DFT results

fcc Cd by r²SCAN (remark: doubtful) → mean Fermi velocity 14.95 10⁵ m/s